[r²SCAN] Hf3CN2 (space group P-3m1): hyperbolic bandwidth = 0.00 eV, CIE 1976 a,b chroma = 58, CIE 1976 lightness (L*) = 85, a* (+ red, − green) = 2, color coordinate b* = 58, lowest principal plasma energy = 7.13 eV
[r²SCAN+rVV10] NiAs-type vanadium phosphide (space group P6_3/mmc): hyperbolic bandwidth = 0.00 eV, CIE 1976 a,b chroma = 4, CIE 1976 lightness (L*) = 75, a* (+ red, − green) = 2, color coordinate b* = 3, lowest principal plasma energy = 2.20 eV
[r²SCAN] AlCo2Sc (space group Fm-3m): hyperbolic bandwidth = 0.00 eV, CIE 1976 a,b chroma = 2, CIE 1976 lightness (L*) = 76, a* (+ red, − green) = 1, color coordinate b* = 1, lowest principal plasma energy = 1.97 eV
[r²SCAN] Hf6NiSi2 (space group P-62m): hyperbolic bandwidth = 0.00 eV, CIE 1976 a,b chroma = 3, CIE 1976 lightness (L*) = 77, a* (+ red, − green) = 3, color coordinate b* = 0.00, lowest principal plasma energy = 2.16 eV
[r²SCAN] CaMgB4 (space group P6/mmm): hyperbolic bandwidth = 0.00 eV, CIE 1976 a,b chroma = 16, CIE 1976 lightness (L*) = 67, a* (+ red, − green) = 14, color coordinate b* = 7, lowest principal plasma energy = 2.99 eV
[r²SCAN+rVV10] Ba2Pt3 (space group Cmce): hyperbolic bandwidth = 0.00 eV, CIE 1976 a,b chroma = 2, CIE 1976 lightness (L*) = 72, a* (+ red, − green) = -2, color coordinate b* = 0.00, lowest principal plasma energy = 1.47 eV
[r²SCAN] PtSc2 (space group Pnma): hyperbolic bandwidth = 0.00 eV, CIE 1976 a,b chroma = 12, CIE 1976 lightness (L*) = 75, a* (+ red, − green) = 1, color coordinate b* = 12, lowest principal plasma energy = 1.64 eV
[r²SCAN] P8ZnZr7 (space group Fm-3m): hyperbolic bandwidth = 0.00 eV, CIE 1976 a,b chroma = 8, CIE 1976 lightness (L*) = 73, a* (+ red, − green) = 3, color coordinate b* = 7, lowest principal plasma energy = 4.66 eV
[r²SCAN] Ca2InN (space group Cmcm): hyperbolic bandwidth = 1.15 eV, CIE 1976 a,b chroma = 4, CIE 1976 lightness (L*) = 71, a* (+ red, − green) = 3, color coordinate b* = 2, lowest principal plasma energy = 0.53 eV
[r²SCAN] ScRh4Ir (space group C2/m): hyperbolic bandwidth = 0.00 eV, CIE 1976 a,b chroma = 3, CIE 1976 lightness (L*) = 87, a* (+ red, − green) = 0.00, color coordinate b* = 3, lowest principal plasma energy = 3.81 eV
[r²SCAN] Au3Ba2K (space group P-3m1): hyperbolic bandwidth = 0.00 eV, CIE 1976 a,b chroma = 33, CIE 1976 lightness (L*) = 52, a* (+ red, − green) = 33, color coordinate b* = 1, lowest principal plasma energy = 3.74 eV
[r²SCAN+rVV10] Tl2CdInTe5 (space group Imm2): hyperbolic bandwidth = 0.99 eV, CIE 1976 a,b chroma = 9, CIE 1976 lightness (L*) = 59, a* (+ red, − green) = 1, color coordinate b* = -9, lowest principal plasma energy = 0.05 eV
[r²SCAN+rVV10] BaCd2Ge2 (space group I4/mmm): hyperbolic bandwidth = 0.00 eV, CIE 1976 a,b chroma = 1, CIE 1976 lightness (L*) = 76, a* (+ red, − green) = -1, color coordinate b* = 0.00, lowest principal plasma energy = 2.92 eV
[r²SCAN+rVV10] As2CuSc (space group P4/nmm): hyperbolic bandwidth = 0.53 eV, CIE 1976 a,b chroma = 3, CIE 1976 lightness (L*) = 76, a* (+ red, − green) = 3, color coordinate b* = 1, lowest principal plasma energy = 1.69 eV
[r²SCAN] MgCdIn (space group P4mm): hyperbolic bandwidth = 0.00 eV, CIE 1976 a,b chroma = 1, CIE 1976 lightness (L*) = 96, a* (+ red, − green) = 0.00, color coordinate b* = 1, lowest principal plasma energy = 7.10 eV
[r²SCAN+rVV10] SZr2 (space group Pnnm): hyperbolic bandwidth = 0.00 eV, CIE 1976 a,b chroma = 3, CIE 1976 lightness (L*) = 78, a* (+ red, − green) = 0.00, color coordinate b* = 3, lowest principal plasma energy = 1.62 eV
[r²SCAN+rVV10] Nb4Tc3Pd (space group Im-3m): hyperbolic bandwidth = 0.00 eV, CIE 1976 a,b chroma = 4, CIE 1976 lightness (L*) = 83, a* (+ red, − green) = -2, color coordinate b* = 3, lowest principal plasma energy = 5.29 eV
[r²SCAN+rVV10] Au3InSb2 (space group P-62m): hyperbolic bandwidth = 0.00 eV, CIE 1976 a,b chroma = 5, CIE 1976 lightness (L*) = 88, a* (+ red, − green) = -4, color coordinate b* = 3, lowest principal plasma energy = 4.51 eV
[r²SCAN] Ni2P2Th (space group P4/nmm): hyperbolic bandwidth = 0.00 eV, CIE 1976 a,b chroma = 6, CIE 1976 lightness (L*) = 76, a* (+ red, − green) = 0.00, color coordinate b* = 6, lowest principal plasma energy = 2.64 eV
[r²SCAN] CaZn4Ga2Ge2 (space group P4/mmm): hyperbolic bandwidth = 0.00 eV, CIE 1976 a,b chroma = 1, CIE 1976 lightness (L*) = 85, a* (+ red, − green) = 1, color coordinate b* = -1, lowest principal plasma energy = 5.39 eV
[r²SCAN] CaCu2Ge2 (space group I4/mmm): hyperbolic bandwidth = 0.00 eV, CIE 1976 lightness (L*) = 67, color coordinate b* = -5, lowest principal plasma energy = 5.47 eV, localized surface plasmon resonance quality factor −ε1/ε2 at 555 nm = 0.00, R(555 nm) = 36 %
[r²SCAN] NiPtSc2 (space group Fm-3m): hyperbolic bandwidth = 0.00 eV, CIE 1976 a,b chroma = 14, CIE 1976 lightness (L*) = 67, a* (+ red, − green) = 6, color coordinate b* = 12, lowest principal plasma energy = 6.09 eV
[r²SCAN] Li2Pd2Sn (space group R3m): hyperbolic bandwidth = 0.00 eV, CIE 1976 a,b chroma = 7, CIE 1976 lightness (L*) = 82, a* (+ red, − green) = 0.00, color coordinate b* = 7, lowest principal plasma energy = 5.38 eV
[r²SCAN] Y3Ni (space group Cmcm): hyperbolic bandwidth = 0.00 eV, CIE 1976 a,b chroma = 2, CIE 1976 lightness (L*) = 75, a* (+ red, − green) = 1, color coordinate b* = -2, lowest principal plasma energy = 1.70 eV
[r²SCAN] B3HfTa (space group Cmcm): hyperbolic bandwidth = 0.00 eV, CIE 1976 a,b chroma = 3, CIE 1976 lightness (L*) = 77, a* (+ red, − green) = 0.00, color coordinate b* = 2, lowest principal plasma energy = 3.94 eV
[r²SCAN] iridium monoboride (space group Cmcm): hyperbolic bandwidth = 0.00 eV, CIE 1976 a,b chroma = 1, CIE 1976 lightness (L*) = 75, a* (+ red, − green) = 1, color coordinate b* = -1, lowest principal plasma energy = 2.87 eV
[r²SCAN+rVV10] Cu4ITe4 (space group Immm): hyperbolic bandwidth = 1.52 eV, CIE 1976 a,b chroma = 16, CIE 1976 lightness (L*) = 69, a* (+ red, − green) = -1, color coordinate b* = 16, lowest principal plasma energy = 0.54 eV
[r²SCAN] Ba2Ge3Pd (space group P6/mmm): hyperbolic bandwidth = 0.00 eV, CIE 1976 a,b chroma = 3, CIE 1976 lightness (L*) = 69, a* (+ red, − green) = 3, color coordinate b* = -1, lowest principal plasma energy = 2.08 eV
[r²SCAN+rVV10] ZrCu2Zn (space group Fm-3m): hyperbolic bandwidth = 0.00 eV, CIE 1976 a,b chroma = 12, CIE 1976 lightness (L*) = 70, a* (+ red, − green) = 12, color coordinate b* = 1, lowest principal plasma energy = 4.50 eV
[r²SCAN] Pt2Ra (space group Fd-3m): hyperbolic bandwidth = 0.00 eV, CIE 1976 a,b chroma = 18, CIE 1976 lightness (L*) = 81, a* (+ red, − green) = -10, color coordinate b* = 15, lowest principal plasma energy = 3.10 eV
[r²SCAN] LuPt (space group Pm-3m): hyperbolic bandwidth = 0.00 eV, CIE 1976 a,b chroma = 22, CIE 1976 lightness (L*) = 79, a* (+ red, − green) = 3, color coordinate b* = 22, lowest principal plasma energy = 7.66 eV
[r²SCAN] Ag8MgSb (space group P4/m): hyperbolic bandwidth = 0.00 eV, CIE 1976 a,b chroma = 5, CIE 1976 lightness (L*) = 89, a* (+ red, − green) = -1, color coordinate b* = 5, lowest principal plasma energy = 5.55 eV